First-principles data

compound; symmetry; case; method; remark; highest-frequency Γ mode without LO–TO splitting [cm-1]
Pt2SSe5Zr; P3m1; +2.25% uniaxial strain along [0001], other dimensions held; rVV10; without LO-TO splitting; 290